Simulation summary

[r²SCAN+rVV10] Bi2CrO12Se2 [#15], (011) surface plane (remark: the crystal distorts in a learned potential): semilocal ionization energy = 7.63 eV, electron affinity χ from a semilocal functional = 4.91 eV
[r²SCAN+U] IrO12Ti5 [#22]: calculated E_gap = 0.43 eV
[DFT-HSE06] As3CaKNaTa [#62]: calculated E_gap = 1.48 eV
[DFT-HSE06] AgF [Cmcm]: calculated E_gap = 1.04 eV; vs experiment: AgF (Fm-3m): band gap 2.8 eV
[r²SCAN+U] GeHMg7O32V15 [#1]: bulk modulus K = 156 GPa
[r²SCAN+rVV10] Na5SbSe8W [#81], (101) surface plane: surface energy per unit area = 0.30 J/m²
[DFT-HSE06] HgZn3S4 [Pmn21]: calculated minimum direct energy gap = 2.41 eV
[DFT-r2SCAN] scheelite-type cerium(IV) germanate: volume per atom = 12.1 Å^3/atom
[DFT-r2SCAN] N16O9WZr15 [#146], (40-41) surface plane: surface energy per unit area = 1.27 J/m²
[DFT-r2SCAN] AsB2Ni5Zn2 [#127], (110) surface plane, slab: large: hydrogen adsorption energy calculated with the r²SCAN functional = -0.21 eV, E_ads of CO (r2SCAN) = -1.24 eV, difference in adsorption energy (H minus CO) at the r2SCAN level = 1.04 eV
[r²SCANh] Cd15Ge8P32PbSi8 [#1]: volume per atom = 21.9 Å^3/atom
[DFT-HSE06] zinc cyanamide (ZnCN2) [#119]: formation enthalpy = -0.09 eV atom⁻¹